DFT results

Crystal	System	Method	Remark	Result
cubic BAs	(H$_\text{i}$ + Si$_\text{B}$) complex, q = 0	r2SCAN	such values missed their lab check, which had only other elements; one k-point can split like atoms by about 0.3 eV	B 1s core-electron binding energy shift ΔCEBE referenced to defect-free bulk (initial-state model, mean of 3 atoms at a distance of 2.6 Å from the defect centre) 0.05 eV; B 1s core-electron binding energy shift ΔCEBE referenced to defect-free bulk (initial-state model, mean of 4 atoms at a distance of 3.6 Å from the defect centre) 0.04 eV
hexagonal BN	(H$_\text{i}$ + O$_\text{N}$) complex, experimental lattice constants, q = 0	r2SCAN	such values missed their lab check, which had only other elements	B 1s XPS binding energy shift from the pristine host (initial-state approximation, one atom 1.0 Å away from the defect center) -0.34 eV; B 1s core-electron binding energy shift ΔCEBE referenced to defect-free bulk (initial-state model, mean of 2 atoms at a distance of 1.9 Å from the defect centre) 1.18 eV; B 1s XPS binding energy shift from the pristine host (initial-state approximation, one atom 3.0 Å away from the defect center) 0.00 eV; B 1s XPS binding energy shift from the pristine host (initial-state approximation, one atom 3.5 Å away from the defect center) 0.31 eV; B 1s core-electron binding energy shift ΔCEBE referenced to defect-free bulk (initial-state model, mean of 2 atoms at a distance of 3.6 Å from the defect centre) -0.05 eV